| Crystal | Space group | System | Functional | Remark | Result |
|---|---|---|---|---|---|
| ZrTa3Si4 | Pm | - | PBE | - | DOS within ~0.2 eV of E_F 0.515 states/eV per atom |
| CrNbCSi | No. 160 | biaxially strained by -2.4% in the (0001) plane | PBEsol | - | DOS within ~0.2 eV of E_F 0.931 states/eV per atom; average electron speed at the Fermi level 2.680 10⁵ m/s; maximum local spin moment 0.035 μB; total energy per atom referenced to zero strain 13.48 meV atom⁻¹; avg. in-plane stress (+ = tension) -7.484 GPa; spin polarization near the Fermi level -9.77 % |
| TaWCN | No. 25 | uniaxial strain ∥ [001]: -1.5% | r2SCAN | - | DOS within ~0.2 eV of E_F 0.074 states/eV per atom |
| WHfS2Te2 | P-6m2 | +1% biaxial strain in the (0001) plane, other dimensions held | LDA | - | DOS within ~0.2 eV of E_F 0.405 states/eV per atom |
| CoVS4 | No. 65 | - | revPBE | - | DOS within ~0.2 eV of E_F 0.625 states/eV per atom |
| ZrTi3Si3Ge | No. 6 | biaxially strained by +3.6% in the (001) plane | PBEsol | - | DOS within ~0.2 eV of E_F 0.392 states/eV per atom; total energy per atom referenced to zero strain 31.59 meV atom⁻¹; avg. in-plane stress (+ = tension) 8.884 GPa |
| PdCd3 | No. 221 | - | PBE | - | DOS within ~0.2 eV of E_F 0.313 states/eV per atom; average electron speed at the Fermi level 11.90 10⁵ m/s; Voigt–Reuss–Hill shear modulus 24.90 GPa; Young's modulus E in the Hill approximation 67.93 GPa; C11 100.1 GPa; C12 74.86 GPa |
| NiAl3 | R-3m | +1.5% biaxial strain in the (0001) plane, other dimensions held | rSCAN | - | DOS within ~0.2 eV of E_F 0.286 states/eV per atom |
| C40 NbSi2 | No. 181 | biaxially strained by -1.2% in the (0001) plane | r2SCAN | - | DOS within ~0.2 eV of E_F 0.369 states/eV per atom; total energy per atom referenced to zero strain 5.946 meV atom⁻¹; avg. in-plane stress (+ = tension) -5.371 GPa |
| NbW2Mo3 | C2/m | - | PBEsol | - | DOS within ~0.2 eV of E_F 0.463 states/eV per atom |
| Co2Pt2PdNi | C2/m | +1% biaxial strain in the (001) plane, other dimensions held | PBE | - | DOS within ~0.2 eV of E_F 1.127 states/eV per atom; spin polarization near the Fermi level -61.35 %; maximum local spin moment 1.961 μB; total energy per atom referenced to zero strain 3.768 meV atom⁻¹; avg. in-plane stress (+ = tension) 4.434 GPa |
| NaLaFeTaO6 | F-43m | - | PBEsol | - | DOS within ~0.2 eV of E_F 0.324 states/eV per atom; maximum local spin moment 3.483 μB |
| PtPdSi | No. 119 | - | LDA | - | DOS within ~0.2 eV of E_F 0.424 states/eV per atom; average electron speed at the Fermi level 6.980 10⁵ m/s |
| LaScP | No. 139 | - | r2SCAN | doubtful: the average over energy may be far from the value at the Fermi level itself, and can even change the other way | DOS within ~0.2 eV of E_F 1.196 states/eV per atom |
| Zr3CN2 | No. 164 | biaxially strained by +2% in the (0001) plane | rVV10 | - | DOS within ~0.2 eV of E_F 0.320 states/eV per atom; total energy per atom referenced to zero strain 14.13 meV atom⁻¹; avg. in-plane stress (+ = tension) 8.779 GPa |
| LaBiGa2S6 | No. 123 | - | PBE | - | DOS within ~0.2 eV of E_F 0.227 states/eV per atom |
| EuAgNiP2 | I-4m2 | - | PBEsol | doubtful | DOS within ~0.2 eV of E_F 0.606 states/eV per atom; spin polarization near the Fermi level 60.75 % |
| Pd6GeSi2 | No. 174 | at 9 GPa | PBE | - | DOS within ~0.2 eV of E_F 0.220 states/eV per atom |
| TiWS3Se | No. 156 | biaxially strained by +1.5% in the (0001) plane | PBE | doubtful | DOS within ~0.2 eV of E_F 0.272 states/eV per atom |
| Ba2BiNbO6 | P4/mmm | - | LAK | - | DOS within ~0.2 eV of E_F 0.107 states/eV per atom |
| VTa2NbC4 | No. 25 | uniaxial strain ∥ [100]: -0.75% | PBEsol | doubtful: the average over energy may be far from the value at the Fermi level itself, and can even change the other way | DOS within ~0.2 eV of E_F 0.405 states/eV per atom |
| La2FeAlO6 | No. 123 | at 4.5 GPa | RPBE | - | DOS within ~0.2 eV of E_F 0.272 states/eV per atom; spin polarization near the Fermi level -55.89 % |
| Cu3Au-type TaIr3 | - | - | r2SCAN | - | DOS within ~0.2 eV of E_F 0.309 states/eV per atom; average electron speed at the Fermi level 6.641 10⁵ m/s |
| Ru5Pt3Ag2 | No. 65 | - | r2SCAN | - | DOS within ~0.2 eV of E_F 1.062 states/eV per atom; spin polarization near the Fermi level -16.41 %; maximum local spin moment 1.297 μB |